monoclinic Zr$_{3}$Ti$_{5}$Si$_{4}$ (space group Pm, monoclinic) by DFT (PBEsol) → DOS within ~0.4 eV of E$_{F}$ 0.683 states/eV per atom, excess enthalpy over a mechanical mixture of I4/mcm Zr$_{2}$Si and I4/mcm Ti$_{2}$Si 43.57 meV per atom
La2NiAg (space group P21/m), neutral Ag vacancy, 32-atom cell by SG4 → DOS within ~0.4 eV of E$_{F}$ 0.950 states/eV per atom
Ca3La2 (space group R-3m), neutral H interstitial, 35-atom cell by hybrid DFT (HSE06) → DOS within ~0.4 eV of E$_{F}$ 0.995 states/eV per atom
orthorhombic Ti$_{2}$V$_{4}$Co$_{5}$Ir (space group Imm2, orthorhombic) by DFT (r2SCAN) → DOS within ~0.4 eV of E$_{F}$ 0.658 states/eV per atom, spin polarization ratio near the Fermi energy 71.30 %, largest on-site spin moment 1.532 μ_B, excess enthalpy over a mechanical mixture of Immm Ti$_{6}$Co$_{5}$Ir and Immm V$_{6}$Co$_{5}$Ir 5.243 meV per atom
tetragonal UCuAs$_{2}$ (space group P4/nmm, tetragonal), Li$_\text{Cu}$ defect, 1 in every 8 substituted by DFT (r2SCAN) → DOS within ~0.4 eV of E$_{F}$ 0.688 states/eV per atom, spin polarization ratio near the Fermi energy 75.72 %, cell spin magnetic moment 19.33 μ_B, largest on-site spin moment 2.335 μ_B
orthorhombic MoCoGe$_{4}$ (space group Pmc2$_{1}$, orthorhombic) by DFT (PBEsol) → DOS within ~0.4 eV of E$_{F}$ 0.422 states/eV per atom
tetragonal CaYPd$_{5}$Si$_{2}$ (space group P4/mmm, tetragonal), neutral Pd$_\text{i}$ defect, 36-atom supercell by MS1 → DOS within ~0.4 eV of E$_{F}$ 0.410 states/eV per atom
trigonal Ba$_{3}$FeTa$_{2}$O$_{9}$ (space group P-3m1, trigonal), neutral Fe$_\text{Ta}$ defect, 30-atom supercell by optB88-vdW → DOS within ~0.4 eV of E$_{F}$ 0.215 states/eV per atom, spin polarization ratio near the Fermi energy -57.15 %, cell spin magnetic moment 12.48 μ_B, largest on-site spin moment 3.926 μ_B
trigonal Pt$_{5}$SSe$_{8}$Te (space group P3m1, trigonal) by r2SCAN+D3(BJ)+SOC → DOS within ~0.4 eV of E$_{F}$ 0.252 states/eV per atom
tetragonal TiNi$_{5}$Si (space group P4/mmm, tetragonal), neutral V$_\text{Ni}$ defect (11-fold site), 28-atom supercell by DFT (r2SCAN) → DOS within ~0.4 eV of E$_{F}$ 0.356 states/eV per atom
tetragonal CaPd$_{4}$Bi$_{2}$ (space group P4$_{2}$/mnm, tetragonal) by DFT-LDA → DOS within ~0.4 eV of E$_{F}$ 0.545 states/eV per atom
Cu3Au-type TiPt$_{3}$, Si$_\text{Pt}$ defect, 1 in every 24 substituted by hybrid DFT (HSE06) (remark: doubtful) → DOS within ~0.4 eV of E$_{F}$ 0.575 states/eV per atom
Co2PdNi2 (space group R3m), Li substituting for Pd, 25% Li by vdW-DF2 → DOS within ~0.4 eV of E$_{F}$ 1.202 states/eV per atom, spin polarization ratio near the Fermi energy -59.31 %, cell spin magnetic moment 18.04 μ_B, largest on-site spin moment 1.649 μ_B
tetragonal Rh$_{3}$Pt (space group I4/mmm, tetragonal) by DFT (r2SCAN) → DOS within ~0.4 eV of E$_{F}$ 1.458 states/eV per atom
monoclinic Ta$_{4}$BiS$_{7}$ (space group Cm, monoclinic), middle dopant–dopant configuration by HSE12s → DOS within ~0.4 eV of E$_{F}$ 0.417 states/eV per atom
tetragonal Zr$_{2}$MoAu (space group P4/mmm, tetragonal), neutral V$_\text{Mo}$ defect, 32-atom supercell by DFT (PBEsol) → DOS within ~0.4 eV of E$_{F}$ 0.801 states/eV per atom